Simulation summary

Q: What does r2SCAN+rVV10 give for an O atom (bonded to 3 Co of the surface) of reacted N2O (split into N2 (on Co) and O (on Co)) on clean Co(0001) (coverage 1.19 per nm²) (remark: other products may be lower)?
A: The minimum O–Co bond distance to the substrate is 1.85 Å, the max. O-Co bond length (adsorbate-substrate) is 1.86 Å and the vertical offset Δz from the highest non-H atom of the pre-adsorption surface is 1.2 Å.

Task: estimate the transition-state theory on rev-vdW-DF2//r2SCAN+rVV10 result for the reaction GeH4(g) → GeH3* + H* (dissociative adsorption) at the two atoms of one dimer (bare Si and bare Si) on otherwise H-covered Si(001)-2×1 (2.36 nm² cell) (remark: r2SCAN+rVV10 missed its lab check on barriers).
Answer: log10 of the reaction rate per free site in s⁻¹ from the gas at 1 Torr and 400 °C 2.1, log10 of the reaction rate per free site in s⁻¹ from the gas at 1 Torr and 600 °C 2.4, log10 of the reaction rate per free site in s⁻¹ from the gas at 1 Torr and 800 °C 2.5, log10 of the reaction rate per free site in s⁻¹ from the gas at 1 Torr and 1000 °C 2.7, log10 of the rate constant in s⁻¹ from the adsorbed state at 400 °C 9.6 and log10 of the rate constant in s⁻¹ from the adsorbed state at 600 °C 10.2

Task: estimate the r2SCAN result for a vacancy of O in anatase TiO2 in I41/amd (charge +2).
Answer: Bader charge of one O atom 0.0 Å from the defect center -1.11 e, 2-atom average of the Ti net atomic charge (Bader) at 1.8 Å from the defect center 2.28 e, 4-atom average of the O net atomic charge (Bader) at 2.7 Å from the defect center -1.17 e, 2-atom average of the O net atomic charge (Bader) at 2.9 Å from the defect center -1.17 e, 2-atom average of the Ti net atomic charge (Bader) at 3.4 Å from the defect center 2.27 e and 4-atom average of the O net atomic charge (Bader) at 3.7 Å from the defect center -1.18 e

Q: What does r2SCAN molecular dynamics give for one impact of a neutral 25 eV H atom on fluorinated m-HfO2(-111) slab with F coverage of 18.3 nm⁻² (incident along the normal, on a line that passes 1.14 Å from F 1.0 Å above the top and 1.30 Å from Hf 0.5 Å below the top, slab at 0 K, depths below the host's highest atom, negative above it) (remark: one trajectory, not a mean)?
A: The kinetic energy of the impinging particle at a simulation time of 5.7 fs is 20.84 eV, the kinetic energy of the impinging particle at a simulation time of 6.7 fs is 20.66 eV, the kinetic energy of the impinging particle at a simulation time of 14.8 fs is 22.76 eV, the kinetic energy of the impinging particle at a simulation time of 25.5 fs is 14.86 eV, the kinetic energy of the impinging particle at a simulation time of 30.4 fs is 8.79 eV and the kinetic energy of the impinging particle at a simulation time of 34.3 fs is 16.14 eV.

Task: estimate the rev-vdW-DF2//r2SCAN+rVV10 result for the reaction C4H10O3P* + H2O → BuPO3H2 + OH* at a full inhibitor layer of butylphosphonic acid (bound by BuPO3H2 → PC4H10O3* + ½ H2; 5.4 per nm²) on clean W(110) (1.48 nm² cell) (remark: r2SCAN+rVV10 missed its lab check on layers' densities and losses; other bonds change too).
Answer: energy of the adsorbed products relative to the separated reactants 0.63 eV, ΔE, separated reactants → separated products 1.49 eV and product desorption energy 0.86 eV

Task: estimate the HSE06 ΔSCF on r2SCAN geometries result for an In atom (with a share of the trapped electrons; neighbours O at 2.10, 2.19, 2.34 and 2.63 Å; nearest metal Zn at 2.86 Å; 2.0 Å from the defect) at an O vacancy holding one H (charge -1; as H on metal; the missing O was bonded to 1 In, 2 Ga and 1 Zn; nearest metals Zn at 1.6 Å, In at 2.0 Å, Ga at 2.3 Å, In at 3.2 Å and Ga at 3.4 Å) in low-density a-InGaZnO4 (ρ = 5.24 g/cm³) (remark: not checked against measurements; a learned potential made the glass; it may ionize in a larger cell; metals trap two of the electrons, and in HSE06 such forms are almost never as stable as charge +1; without the cell's charged background, about 0.2 eV higher per unit of positive charge).
Answer: ΔBE(In 3d) relative to the In mean in the defect-free film -1.01 eV

Q: What does HSE06 on r2SCAN+rVV10 geometries give for Ce-substituted HfO2 (monoclinic, P21/c) with a Ce cation fraction of 6.25% (clamped to the polar phase's (111) plane at -1% biaxial strain, in its own lowest orientation, one quasi-random Hf30Ce2O64 cell) (remark: not checked against measurements; the monoclinic phase is strongly distorted)?
A: The HOMO energy relative to the polar Pca2_1 film, anion-aligned is -0.18 eV and the conduction band minimum relative to that of the polar Pca21 film (aligned at the anions) is -0.05 eV.

Task: estimate the harmonic transition-state theory on rev-vdW-DF2 result for Si3H8* dissociation to SiH3SiH2* and SiH3* on the Si termination of ZrSi2(021) (c < a < b setting) (remark: this method missed its lab check on barriers; the saddle is mainly another motion than the bond's breaking).
Answer: log10(k_rev/s⁻¹) at 300 °C, per site at unit coverages -3.0 and base-10 logarithm of the reactive sticking coefficient at 300 °C -0.2

Q: What does PBEsol + Boltzmann transport with a constant mean free path give for YTe2 in P4/nmm (r2SCAN structure) (remark: not checked against measurements; without dispersion, so weakly bound layers or chains may lie too far apart)?
A: The three-axis average of the transverse orbital MR at a field-mean free path product of 100 T nm is 0.89 %, the three-axis average of the transverse orbital MR at a field-mean free path product of 1000 T nm is 44 %, the longitudinal orbital MR (three-axis average, field × mean free path = 100 T nm) is 0.071 % and the longitudinal orbital MR (three-axis average, field × mean free path = 1000 T nm) is 0.83 %.

Q: What does r2SCAN+rVV10//rev-vdW-DF2 give for SiO adsorbed on Al-terminated Al3Ti(110) (remark: the same calculation in rev-vdW-DF2 missed its lab check; some starts fell apart, so it may be short-lived)?
A: The binding energy to the surface (negative if bound) is -2.84 eV and the energy of formation from H2O(g), SiH4(g) and H2(g) is -1.08 eV.

Q: What does DD-RSH-CAM give for a substitutional La impurity at the Be site in wurtzite BeO (remark: less sure for a partly filled d or f shell; the carriers may be the host's own; a charge may not be stable; the host's gap may be too wide; this method missed its lab check)?
A: The (2+/+) defect level above the top of the valence band is 1.18 eV and the (2+/+) defect level below the bottom of the conduction band is 10.49 eV.

Task: estimate the PBEsol + Landauer transport result for the Σ59 (7-13)[11-2] symmetric tilt grain boundary in fluorite NiSi2 (remark: the same calculation in r2SCAN missed its lab check on pure metals' clean boundaries).
Answer: specific resistance 3.25 fΩ m², mean electron reflectance 65.1 % and Landauer G/A 0.2002 ×10¹⁵ S/m²

Task: estimate the PBEsol on HSE06 geometries result for the N–P complex (N(O)–P(Si)) in α-quartz O2Si in No. 154 (charge -1, spin 1/2, about C1 symmetry, nucleus: Si with 4 O at 1.60 to 1.62 Å, 2.99 Å from the atom with the most spin) (remark: this charge is never the stable one; the isotropic part lacks core polarization).
Answer: Fermi-contact hyperfine coupling a for silicon-29 7.60 MHz and ²⁹Si anisotropic hyperfine parameter b (with A∥ = a + 2b) 0.59 MHz

Q: What does r2SCAN + T-matrix and Boltzmann transport give for a substitutional Rh impurity at the Mg site in magnesium oxide (MgO) (charge +1, no free-carrier scattering, 1e20 defects/cm³) (remark: this method missed its lab check on dopants that give free carriers; the defect's scattering is probably a little low)?
A: The κL (300 K, defect IFC perturbation only) is 50.5 W/(m K).

Task: estimate the ωB97M(2) with measured sublimation enthalpies result for the reaction MoH2Cp2(g) + 5 HCHO(g) → Mo(s) + 5 C2H2(g) + 5 CO(g) + 6 H2(g) (remark: the same calculation in ωB97M-V missed its lab check).
Answer: enthalpy change of the reaction at 298 K 9.62 eV

Task: estimate the ωB97M-V//PBE0-D3(BJ) result for the gas-phase reaction TaCl3(NH2)2 → TaCl2(NH2)2 + Cl.
Answer: ΔH_diss(298 K) of the bond 387.6 kJ mol⁻¹, reaction free energy at 298 K and 1 bar 343 kJ mol⁻¹, reaction free energy at 500 K and 1 bar 314 kJ mol⁻¹ and reaction free energy at 700 K and 1 bar 284 kJ mol⁻¹

Task: estimate the PBEsol result for anatase-phase TiO2 in which 2 In and 1 W replace Ti atoms in a cell of 8 formula units (lowest arrangement found, stress-free, space group P1, the ideal anatase cell's axes a ≤ b) (remark: the same calculation in r2SCAN+rVV10 missed its lab check; the cell is polar, so this may be a frozen ferroelectric's response).
Answer: soft TO mode frequency for E ∥ a 110 cm⁻¹, ω_soft (E ∥ b) 44 cm⁻¹, ω_soft (E ∥ c) 330 cm⁻¹, ratio of the soft-mode dielectric strength to the ionic permittivity along a 0.13, relative contribution of the soft mode to the lattice dielectric constant along b 0.33 and fraction of the c-axis ionic permittivity due to the soft mode 0.11

Q: What does r2SCAN give for an O atom (bonded to 3 In and 1 Zn; 3.06 Å from the defect) at interstitial H (charge +1; as a hydroxyl; nearest metals Zn at 2.4 Å, In at 2.7 Å, Ga at 2.8 Å, In at 2.8 Å and Zn at 3.0 Å) in amorphous indium gallium zinc oxide with an atomic ratio of In:Ga:Zn = 5:1:3 (remark: such values missed their lab check; a learned potential made the glass)?
A: The ¹⁷O QCC (C_Q) is -2.34 MHz and the asymmetry parameter η of the electric field gradient tensor is 0.38.

Task: estimate the r2SCAN result for an extra Ge atom in fluorosilicate glass (SiOF) with 7% F (charge 0, mean over cells' lowest sites) (remark: this method missed its lab check; the glass is a bond-switching model).
Answer: shortest interatomic distance from Ge 1.81 Å

Q: What does ωB97M-V//r2SCAN+rVV10 give for the reaction Mo(cht)(CO)3 → Mo(cht)(CO)2* + CO (Mo(cht)(CO)3 = tricarbonyl(cycloheptatriene)molybdenum) at a full inhibitor layer of bis(dimethylamino)dimethylsilane (bound by SiMe2(NMe2)2 + H* → SiC4H12N* + C2H7N; 1.8 per nm²), less one molecule per cell, on amorphous Al2O3 with 7.2×10¹⁴ OH/cm² (1.11 nm² cell) (remark: not checked against measurements; one patch of a glass that a learned potential made; the slab has a lower form)?
A: The ETS relative to the separated reactants is 0.37 eV, the reaction barrier from the adsorbed state is 1.47 eV, the ΔE‡ shift of the TS level by the inhibitor (inhibited − uninhibited, best site on each) is 0.19 eV, the energy of the adsorbed products relative to the separated reactants is -0.31 eV and the ΔE, separated reactants → separated products is -0.52 eV.

Task: estimate the r2SCAN-D4/SMD//B3LYP-D4 result for the aqueous Si(OSiH3)(OH)2-OSiH3 + HF reaction (Si–O cleavage, SiO2 cluster model) (no further explicit waters, etchant at 1 mol/L, associative path) (remark: this method missed its lab check).
Answer: ΔG(separated reactants → reactant complex) at 25 °C 6.2 kJ mol⁻¹, Gibbs free energy of the first transition state (Si-F bond formation and H transfer) relative to the separated reactants at 25 °C 93.0 kJ mol⁻¹, Gibbs free energy change for forming the intermediate adduct from the separated reactants at 25 °C 5.6 kJ mol⁻¹, relative Gibbs energy of TS2 (Si-O cleavage and H transfer, 25 °C, separated reactants = 0) 85.6 kJ mol⁻¹ and relative Gibbs energy of the post-reaction complex (25 °C, separated reactants as zero) -8.5 kJ mol⁻¹

Q: What does r2SCAN-D4/SMD//B3LYP-D4 give for the aqueous Si(OSiH3)2(OH)-OSiH3 + H3PO4 reaction (Si–O cleavage, SiO2 cluster model) (3 further explicit waters, etchant at 1 mol/L, associative path) (remark: this method missed its lab check; in ωB97M-V/SMD it lies below a neighboring minimum, so is no barrier from that side)?
A: The G(TS1) − ΣG(isolated reactants) at 25 °C (Si–O bond formation and 2 H transfers) is 64.6 kJ mol⁻¹.

Q: What does PBEsol on HSE06 geometries give for B in an interstitial position in zincblende Si0.5Ge0.5 (an ordered alloy, charge 0, spin 1/2, about Cs symmetry, nucleus: Ge with 1 B at 1.98 Å and 2 Si at 2.32 Å, with the most spin) (remark: this charge is never the stable one; the isotropic part lacks core polarization)?
A: The isotropic hyperfine coupling A_iso of the ⁷³Ge nucleus is -44.9 MHz and the ⁷³Ge anisotropic hf coupling A_aniso (A∥ = A_iso + 2A_aniso) is -16.5 MHz.

Task: estimate the one-shot HSE06 on r2SCAN+rVV10 orbitals and geometries result for an unsupported 2-cation-layer ZrO2 (101) slab cleaved from the tetragonal P42/nmc phase (indexed on a 3.6 × 3.6 × 5.2 Å cell, in-plane lattice relaxed, with areas as cut, bare) (remark: not checked against measurements; the film left that phase as it relaxed, and what it became depends on the search; the k-mesh can miss a band edge).
Answer: mean IE of the two faces 8.50 eV, electron affinity χ (two-surface average) 2.71 eV and theoretical VBM–CBM gap (counting any surface states) 5.8 eV

Q: What does PBE0-D3(BJ)/SMD//B3LYP-D4 with no outer waters give for the aqueous conversion of [Cd(C6H4N3)(H2O)5]⁺ (octahedral, singlet, ligand bound by 1 ring N) to [Cd(C6H4N3)(H2O)4]⁺ (trigonal bipyramidal, singlet, ligand bound by 1 ring N) (balanced by liquid water; ligand, in any protonation state: benzotriazole) (remark: not checked against measurements)?
A: The standard Gibbs energy difference (products − reactants) at 25 °C is 4.6 kJ mol⁻¹.

Q: What does scalar-relativistic ωB97M-V give for the titanium–rubidium neutral-atom pair in isolation (lowest electronic state found, classical scattering by the repulsive part of the potential, by centre-of-mass energy) (remark: not checked against measurements)?
A: The transport cross section at 100 eV is 4.24 Å², the transport cross section at 300 eV is 2.52 Å², the transport cross section at 1000 eV is 1.27 Å² and the transport cross section at 3000 eV is 0.616 Å².

Task: estimate the r2SCAN result for substitutional C (Si site) at the (011) twin boundary of NiSi in the MnP structure (3.01 solute atoms per nm²).
Answer: shortest C–Ni interatomic distance 1.95 Å, QTAIM (Bader) atomic charge of the C solute -0.74 e and grain boundary expansion relative to the clean boundary, measured along the boundary normal -0.15 Å

Q: What does r2SCAN give for copper impurity at the CSL Σ5 (210)[001] symmetric tilt boundary in fcc rhodium (substituting on the most open Rh site, one solute atom per 0.81 nm²) (remark: this method missed its lab check)?
A: The energy change on moving the solute from a substitutional site in bulk Rh to the segregation site is -0.05 eV.

Task: estimate the r2SCAN result for a substitutional Sn impurity at the Hf site in hafnon (HfO4Si) (charge -2) (remark: such values missed their lab check; the frozen core may make Si's shifts 10 to 20% too large).
Answer: Si 2p ΔBE (initial state, defective minus perfect crystal, 2-atom average at 3.0 Å from the defect center) -0.85 eV and ΔEB(Si 2p) w.r.t. perfect bulk (initial-state approx., 1 atom, 3.7 Å from defect center) -0.78 eV

Task: estimate the r2SCAN + transition-state theory result for missing oxygen atom in amorphous In-Zn oxide with an In-to-Zn atomic ratio of 1:1 (mean over samples) (remark: a learned potential made the glass; not checked against measurements).
Answer: log10(D [cm²/s]) (q = +2, T = 100 °C) -17.7, log10(D [cm²/s]) (q = +2, T = 200 °C) -14.5, log10(D [cm²/s]) (q = +2, T = 300 °C) -12.4 and log10(D [cm²/s]) (q = +2, T = 400 °C) -10.9

Task: estimate the HSE06 result for O atom adsorbed on the surface of a freestanding 1T-SnSe2 monolayer (remark: the same atoms are lower as another defect; such sites, shapes and spins missed their lab check).
Answer: net spin magnetic moment (q = +2) 0.0 Bohr magnetons, dNN(O–Se), q = +2 1.72 Å, atomic charge of O by Bader partitioning, total charge +2 -1.12 e, net spin magnetic moment (q = +1) 1 Bohr magnetons, dNN(O–Se), q = +1 1.71 Å and vertical height of O above the outermost atomic layer of the monolayer, charge state +1 0.27 Å

Q: What does rev-vdW-DF2 give for molybdenum substituting for a single silicon atom 3.1 Å beneath the nickel-terminated (100) surface of delta-Ni2Si (axes b < a < c) (remark: this method missed its lab check on pure metals; reference state: metastable, as a structure with a displaced host atom lies lower)?
A: The segregation energy E_seg with respect to the same type of site at a depth of 3.5 Å (negative if this site is favoured) is 0.11 eV.